{"formula": "Ru", "sg": "Fm-3m", "case": "Ga on Ru's site at the intrinsic stacking fault on (111), relative to its site in the bulk", "xc": "r2SCAN (VASP)", "remark": "not checked against measurements; the reference site may not be converged", "E_seg (hexagonal stacking, 1.1 Å from the fault midplane) [eV]": 0.398, "segregation energy in a cubic-stacked layer 3.2 Å from the fault centre [eV]": 0.110, "segregation energy in a cubic-stacked layer 5.4 Å from the fault centre [eV]": -0.073, "segregation energy in a cubic-stacked layer 9.8 Å from the fault centre [eV]": -0.038}
{"formula": "OH/H-terminated Ge(100)-(2×1), one of each per dimer, with all OH groups on the same side of the dimer row", "case": "reaction O-H* + SiH3(NiPr2) → O-SiH3* + HNiPr2 (first ligand exchange), 1.28 nm² cell", "xc": "RPBE//r2SCAN+rVV10", "remark": "not checked against measurements", "reactant adsorption energy (negative if bound) [eV]": 0.43, "energy of reaction between isolated reactants and isolated products [eV]": -0.60, "overall reaction energy at the best site found, separated reactants to separated products [eV]": -0.51}
{"formula": "wurtzite AlN", "sg": "P63mc", "case": "interstitial Li, charge +1", "xc": "r2SCAN meta-GGA", "d(Li–N) for the 3 closest N atoms [Å]": 1.93, "k_stretch(Li–N) for the 3 nearest N atoms [eV/Å²]": 2.8, "d(Li–Al) for the 3 closest Al atoms [Å]": 2.23, "k_stretch(Li–Al) for the 3 nearest Al atoms [eV/Å²]": 5.5, "interatomic distance r between Li and its 4th–6th closest Al atoms [Å]": 2.36, "radial spring constant between lithium and the 4th to 6th closest aluminum atoms [eV/Å²]": 4.0}
{"formula": "cathodic reaction of [SnF3(OH)2(H2O)]⁻ with 2 H⁺ and 2 e⁻ to give [SnF3]⁻ and 3 H2O in aqueous media", "xc": "r2SCAN-D4/SMD//B3LYP-D4 with no outer waters", "remark": "the same calculation in ωB97M-V/SMD missed its lab check; the method's mean absolute error on like measurements is 0.26 V", "E° vs SHE [V]": 0.22}
{"formula": "gas-phase reaction Ru(C2H5)Cp(CO) + Si(CH3)(OSiH3)3 → Ru(Si(OSiH3)3)(C2H5)(CH3)Cp(CO)", "case": "second reactant: a molecular model of a methyl; surface modeled: a low-k organosilicate", "xc": "ωB97X-D3(BJ)", "Hirshfeld (stockholder) charge of ruthenium in the product [e]": 0.35}
{"formula": "low quartz (silicon(IV) oxide)", "case": "Os incorporated on the Si sublattice, in its lowest form at each charge", "xc": "HSE06 hybrid DFT", "remark": "the spin is unsure; not checked against measurements", "lowest principal value of the force dipole tensor at defect charge q = 0 (positive when it dilates the crystal) [eV]": -2.5, "P_2 (q = 0), elastic dipole tensor eigenvalue with P_1 ≤ P_2 ≤ P_3 (positive for expansion) [eV]": 3.3, "largest principal value of the elastic dipole tensor in charge state 0 (positive for lattice expansion) [eV]": 5.0}
{"formula": "gas-phase ion-pair formation e⁻ + Rh(EtCp)(C2H4)2 → Rh(EtCp)(C2H4)⁻ + C2H4⁺ + e⁻", "xc": "PBE0-D3(BJ)//ωB97X-D3(BJ)", "remark": "not checked against measurements", "0 K thermochemical threshold energy [eV]": 10.96}
{"formula": "a-Al2O3 (7.2 OH/nm²)", "case": "reaction [C4H12NSi]* + Mo(C6H6)2 → [C4H12NSi]Mo(C6H6)* + C6H6 at a full inhibitor layer of bis(dimethylamino)dimethylsilane (bound by SiMe2(NMe2)2 + H* → SiC4H12N* + C2H7N; 1.8 per nm²), less one molecule per cell,, 1.11 nm² cell", "xc": "HSE06-D3(BJ)//r2SCAN+rVV10", "remark": "not checked against measurements; a structure isn't fully relaxed; an unconfirmed saddle; one patch of a glass that a learned potential made; the slab has a lower form", "transition-state energy relative to the separated reactants [eV]": 2.13}
{"formula": "initially bare (100)-oriented MgO after a surface uptake of 17.0 × 10¹⁴ HF/cm²", "case": "1.41 nm² cell", "xc": "r2SCAN+rVV10", "remark": "a rebuilt layer, which a real surface needn't reach", "valence band maximum of the slab's upper half relative to vacuum [eV]": -7.76, "lowest unoccupied state in the upper half of the slab, referenced to the vacuum level [eV]": -2.23}
{"formula": "amorphous InGaZnO4 generated with a cooling rate of 3 K/ps", "case": "O atom (bonded to 2 In and 2 Ga at 1.99 to 2.24 Å), defect-free, quenched sample 8", "xc": "r2SCAN with semicore states", "remark": "such values missed their lab check; a learned potential made the glass; the sign means little, as η is near 1", "¹⁷O quadrupolar coupling constant C_Q [MHz]": -1.95}
{"formula": "gas-phase reaction ZrF4(NCMe) → ZrF4 + MeCN", "case": "NCMe: acetonitrile", "xc": "ωB97M(2)//PBE0-D3(BJ)", "remark": "not checked against measurements", "bond dissociation enthalpy at 298 K [kJ mol⁻¹]": 71.9}
{"formula": "gaseous Co(CO)2(NO)(CNMe)", "case": "CNMe: methyl isocyanide", "xc": "PBE0-D3(BJ)", "μ [D]": 5.73, "highest occupied molecular orbital eigenvalue, ε_HOMO [eV]": -6.23, "calculated ε_LUMO − ε_HOMO [eV]": 4.98, "zero-point energy (ZPE) [kJ mol⁻¹]": 188.8, "S° at T = 298 K [J/(mol K)]": 465, "strongest infrared absorption peak, harmonic wavenumber [cm⁻¹]": 1897}
{"formula": "ceria (ceric oxide)", "sg": "Fm-3m", "case": "Zn incorporated on the Ce sublattice", "xc": "HSE06 hybrid DFT", "remark": "a charge may not be stable", "emission FWHM at room temperature for electron capture in charge state +1 [eV]": 0.76}
{"formula": "[TiCl4(H2O)2] (solvent: water)", "case": "octahedral, singlet", "xc": "ωB97M-V/SMD//B3LYP-D4 with 12 explicit outer waters", "total charge on the outer waters from IAO population analysis [e]": 0.34}
{"formula": "wurtzite AlN with 16.7% Y on the cation sublattice", "case": "(0001) film at -2% biaxial strain, one quasi-random Al40Y8N48 cell, single domain", "xc": "r2SCAN meta-GGA", "remark": "not checked against measurements", "elastic modulus C11 [GPa]": 338, "elastic modulus C12 [GPa]": 157, "elastic modulus C13 [GPa]": 123, "elastic modulus C33 [GPa]": 329, "elastic modulus C44 [GPa]": 85}
{"formula": "gas-phase reaction SiHBr3 → SiBr3 + H", "xc": "CCSD(T)//PBE0-D3(BJ)", "remark": "not checked against measurements", "reaction enthalpy Δ_rH at T = 298 K [kJ mol⁻¹]": 372.8}